Task: estimate the DFT-r2SCAN result for MgRhTl (Cmcm).
Answer: ρ 8.95 g/cm3, energy above the convex hull of competing phases 104 meV atom⁻¹, atomization energy per atom 3.28 eV atom⁻¹ and electronic density of states at the Fermi level N(E$_{F}$) 0.50 per eV per atom

Q: What does DFT-HSE06 give for SbO(PO$_{4}$) (C2/c)?
A: The HSE06 minimum same-k energy spacing from the lowest conduction band to the next near the conduction band minimum (up to 5 eV) is 2.58 eV.

Task: estimate the the study of doping limits (r2SCAN, against HSE06's band edges) result for CuAuAl$_{2}$O$_{4}$ (P$\bar{6}$m2).
Answer: p-type Fermi-level pinning energy above the valence-band maximum -1.34 eV and upper limit of the Fermi level under n-type doping, measured down from the CBM 1.57 eV

Q: What does r2SCAN+U give for CuMn$_{2}$AlO$_{6}$ (C2/c)?
A: The net spin moment is 0.0 μB/atom.

Q: What does DFT-HSE06 give for RaAgAuGeS$_{4}$ (P2$_{1}$)?
A: The calculated E$_{g}$ (direct) is 2.31 eV.

Q: What does r2SCAN+rVV10 give for Zn3BeTe4 (P-43m)?
A: The ΔE$_{f}$ is -0.5 eV atom⁻¹.

Task: estimate the G₀W₀@r2SCAN (with r2SCAN's spin-orbit coupling added) result for HgBe$_{3}$Te$_{4}$ (Pmn2$_{1}$).
Answer: calculated G0W0+SOC direct–fundamental gap difference 0.35 eV

Task: estimate the r2SCAN+rVV10 result for BiTe$_{2}$ (P$\bar{3}$m1).
Answer: net spin moment 0.0 μB/atom